DFT results

r²SCAN gives NiMn<sub>5</sub> [#189] a D<sub>calc</sub> of 8.907 g/cm^3, an average nearest-neighbor distance ⟨d<sub>NN</sub>⟩ of 2.425 Å, a unit-cell parameter a of 4.276 Å, a c lattice constant of 3.926 Å and a mean distance between the nickel site and the 12 closest atoms of 2.448 Å.
GGA-PBEsol gives GaCuMn<sub>2</sub> [#123] an enthalpy of formation of 0.01 eV/atom.
r²SCAN predicts that NaLaTi2O6 [P4/mmm] has a theoretical bandgap of 2.41 eV.
r²SCAN predicts that CoGdGe<sub>3</sub> [#65] has a mean density of states in a window of roughly ±0.2 eV centred on E<sub>F</sub> of 0.471 states/eV per atom, a spin polarization near the Fermi level of -20.67 %, a G<sub>Hill</sub> of 63.71 GPa, an E<sub>VRH</sub> of 159.3 GPa, a highest spin magnetic moment among all atomic sites of 7.121 μ_B and a relative energy E<sub>rel</sub> (reference: I4mm structure) of -8.28 meV/atom.
GGA-PBEsol predicts that GaZn<sub>3</sub>Zr<sub>2</sub> [#69] has a mean density of states in a window of roughly ±0.4 eV centred on E<sub>F</sub> of 0.518 states/eV per atom.
GGA-PBEsol gives plutonium hexaboride [#123] a net spin moment of 0.00 μ_B/atom.
r²SCAN gives Sn<sub>6</sub>Mn [#63] a net spin moment of 0.52 μ_B/atom.
r²SCAN predicts that C<sub>2</sub>H<sub>8</sub>N<sub>2</sub> [#14] (2 GPa) (remark: doubtful) has a directionally averaged hole effective mass (harmonic mean) of 1.087 m_0.